Computed values

| Formula | System | Theory | Remark | Weight of the assigned motion in the band [%] |
|---|---|---|---|---|
| Mo(110) with no preadsorbed species | band of the antisymmetric stretch of H bonded to Mo and Si (mixed with the symmetric stretch of H bonded to Mo and Si; the lower in wavenumber of 2 such; one mode per cell) at the reacting site before the step SiH2Cl* → SiH2* + Cl* (earlier: SiH2Cl2 dissociates at its bond to Cl), 1.1 nm² cell | r2SCAN+rVV10 | - | 70 |
| amorphous InGaZnO$_4$ with a surface OH density of 6.9 nm⁻² | band of the bend of OH bonded to two Zn (mixed with the bend of OH bonded to Ga; the higher in wavenumber of 2 such; one mode per cell) at the reacting site before the step O-SiH3* + H2O → O-SiH2(OH)* + H2 (earlier: SiH3(NiPr2) binds at O-H and loses NiPr2 as HNiPr2), 1.2 nm² cell | r2SCAN+rVV10 | one small patch, and a learned potential made the glass | 59 |
| OH-terminated α-cristobalite SiO$_2$(101) with 4.9 single Si-OH groups per nm² | band of the skeletal bend at CH bonded to two C and O (mixed with the skeletal bend at Hf bonded to five O; rock of CH3 bonded to C; the higher in wavenumber of 2 such; 4 modes per cell) at the reacting site after the step O-H* + Hf(OiPr)4 → O-Hf(OiPr)3* + iPrOH, 1.6 nm² cell | r2SCAN+rVV10 | the product may have lower forms | 33 |
| bare Rh(111) | band of the bend of CH bonded to two C and Co (mixed with the C-C stretch of CH bonded to two C and Co; the highest in wavenumber of 6 such; 2 modes per cell) at the reacting site after the step CoCp(CO)2 → Co(C5H5)(CO)* + CO*, 1.0 nm² cell | r2SCAN+rVV10 | the product may have lower forms | 59 |
| hydroxyl-terminated α-Al$_2$O$_3$(0001) (15.3 μ-OH/nm²) | band of the antisymmetric Al-O stretch of O bonded to two Al and Hf (mixed with the skeletal bend at Hf bonded to Cl and three O; 3 modes per cell) at the reacting site after the step O-H* + (O)2HfCl2* → (O)3HfCl* + HCl (earlier: HfCl4 binds at O-H and loses Cl as HCl, then the grafted group loses Cl as HCl to another O-H), 1.4 nm² cell | r2SCAN+rVV10 | the product may have lower forms; less sure, as it couples to atoms that were held | 27 |
| Ir(111) with no preadsorbed species | band of the bend of CH bonded to two C and Ru (mixed with the C-C stretch of CH bonded to two C and Ru; twist of CH2 bonded to two C; the 2nd highest in wavenumber of 5 such; 4 modes per cell) at the reacting site after the step Ru(EtCp)2 → C14H17Ru* + H* (Ru(EtCp)2 dissociates at a C-H bond of an ethyl's CH3), 1.0 nm² cell | r2SCAN+rVV10 | the product may have lower forms | 44 |
| NH$_2$/NH-terminated β-Si$_3$N$_4$(0001) (6.0 NH$_2$ nm⁻², 6.0 NH nm⁻²) | band of the bend of NH bonded to two Si (the highest in wavenumber of 3 such; one mode per cell) at the reacting site after the step N-H* + B2H6 → N-B2H5* + H2, 1.5 nm² cell | r2SCAN+rVV10 | the product may have lower forms | 77 |